Simulation summary

Task: estimate the perturbation theory (r2SCAN) result for Al2BiAs (I-42d).
Answer: high-frequency dielectric constant used as input to AMSET 11.1

Task: estimate the perturbation theory (r2SCAN) result for KAlH2 (Cmcm).
Answer: high-frequency dielectric constant used as input to AMSET 5.0

Task: estimate the perturbation theory (r2SCAN) result for GaBe2CuTe4 (I-4) (temperature: 300, bands: hse06, carriers: holes, doping: 19).
Answer: high-frequency dielectric constant used as input to AMSET 8.6

Task: estimate the perturbation theory (r2SCAN) result for BeCd2Te3 (Cc).
Answer: high-frequency dielectric constant used as input to AMSET 7.4